DFT results

Formula	Case	Theory	Remark	Result
gaseous TiCl3(OMe)⁺	doublet, cation of: trichloro(methoxo)titanium	ωB97X-D3(BJ)	-	shortest central atom–ligand distance d(Ti–Cl) 2.126 angstrom; longest Ti–Cl distance from the central atom to a ligand 2.268 angstrom; Ti-O internuclear distance 1.682 angstrom; narrowest Cl–Ti–Cl angle 71 degrees; maximum Cl-Ti-Cl angle 118 degrees; minimum bond angle θ(Cl–Ti–O) 114 degrees
gaseous TiCl2(NMe2)2	name: dichlorobis(dimethylamido)titanium	ωB97X-D3(BJ)	-	shortest central atom–ligand distance d(Ti–Cl) 2.230 angstrom; longest Ti–Cl distance from the central atom to a ligand 2.242 angstrom; central atom–ligand distance d(Ti–N) 1.837 angstrom; ∠Cl–Ti–Cl 113 degrees; minimum bond angle θ(Cl–Ti–N) 108 degrees; θ$_{max}$(Cl–Ti–N) 111 degrees
gaseous TiCl3(OEt)⁺	doublet, cation of: trichloro(ethoxo)titanium	ωB97X-D3(BJ)	the ion is at best metastable	shortest central atom–ligand distance d(Ti–Cl) 2.118 angstrom; longest Ti–Cl distance from the central atom to a ligand 2.125 angstrom; Ti-O internuclear distance 1.966 angstrom; ∠Cl–Ti–Cl 113 degrees; minimum bond angle θ(Cl–Ti–O) 105 degrees; θ$_{max}$(Cl–Ti–O) 109 degrees